DFT results

- La on H on GaP(110): GGA-PBEsol W_sep 3.08 J m-2
- Sc-first Y₃Si₅/Si interface with 1/3 Ga in plane 1 and a doping concentration of 2.5 × 10²⁰ cm⁻³: GGA-PBEsol W_sep 2.84 J m-2
- TiN on 1.8 nm HfO2 and 0.4 nm SiO2, cap plane with 1 Sc, oxygen plane with 3 N: GGA-PBE W_sep 7.29 J m-2
- Cu Σ5(310) GB + Zr: GGA-PBE W_sep 3.25 J m-2, energy change on solute segregation -1.80 eV per solute, segregation energy E_seg of the most weakly bound solute atom -1.80 eV, grain-boundary expansion e_GB 1.11 Å
- SrIrO₃/AO-terminated BaZrO₃ heterostructure at a strain of −1.5%: GGA-PBEsol W_sep 3.40 J m-2
- B-segregated Σ3(111) GB in Mo: our DFT code (PBE) W_sep 4.50 J m-2, grain-boundary embrittlement energy E_emb -0.971 eV per solute, segregation energy E_seg of the most weakly bound solute atom -2.45 eV, grain-boundary expansion e_GB 0.437 Å
- WC/HfO₂/SiO₂ (t_HfO₂ = 2.8 nm, t_SiO₂ = 0.4 nm): GGA-PBEsol W_sep 2.21 J m-2
- Zr₃Si₅/Si interface with 1/3 ML Al in plane 2 and a doping concentration of 3 × 10²⁰ cm⁻³: our DFT code (LDA) W_sep 2.80 J m-2, depth of the Fermi level in the slab's own bands 0.00 eV, base-10 logarithm of the contact resistivity to n-type material -9.32 Ω cm², log10 of the p-type specific contact resistivity -8.74 Ω cm²
- type-A CoSi₂ on silicon with nickel first at the interface and a substrate doping of 3 × 10²⁰ cm⁻³: GGA-PBE W_sep 2.37 J m-2
- contact with 2 atomic layers of MgS sandwiched between Ti and InP(110): GGA-PBEsol W_sep 1.24 J m-2
- type-B NiSi₂/Si interface with 1/3 ML B in plane 0 and a doping concentration of 2.5 × 10²⁰ cm⁻³: GGA-PBEsol W_sep 2.64 J m-2, depth of the Fermi level in the slab's own bands 0.049 eV
- Σ7(213̄0) grain boundary in titanium with segregated nickel: our DFT code (PBE) W_sep 3.34 J m-2, energy change on solute segregation -0.911 eV per solute, segregation energy E_seg of the most weakly bound solute atom -0.911 eV
- ZrN/2.3 nm HfO₂/0.7 nm SiO₂ (cap plane: 2 Al, O-plane vacancies: 3, contact-plane vacancies: 4, 2nd plane: 1 O): GGA-PBEsol W_sep 7.05 J m-2
- ruthenium (101̄1) twin interface containing beryllium and copper solutes: GGA-PBE W_sep 4.69 J m-2, grain-boundary embrittlement energy E_emb 0.530 eV per solute, segregation energy E_seg of the most weakly bound solute atom -0.542 eV, grain-boundary expansion e_GB 0.831 Å
- HfN/1.8 nm HfO₂/0.7 nm SiO₂ gate stack (cap plane: 2 Al, O-plane vacancies: 3, contact-plane vacancies: 4): PBEsol rigid separation W_sep 7.14 J m-2
- Cu Σ5(210) GB + O: our DFT code (PBE) W_sep 1.94 J m-2, energy change on solute segregation -1.51 eV per solute, segregation energy E_seg of the most weakly bound solute atom -1.51 eV
- TiC on a 1.9 nm/0.7 nm HfO₂/SiO₂ gate dielectric (3 O-plane N, 4 contact-plane Al): PBEsol rigid separation W_sep 6.13 J m-2
- Cu Σ5(100) twist grain boundary co-doped with Al and Y: VASP (PBEsol) W_sep 2.59 J m-2, energy change on solute segregation -0.799 eV per solute
- Cu Σ5(310) with Ca: our DFT code (PBE) W_sep 2.14 J m-2, energy change on solute segregation -1.87 eV per solute, segregation energy E_seg of the most weakly bound solute atom -1.87 eV, grain-boundary expansion e_GB 1.40 Å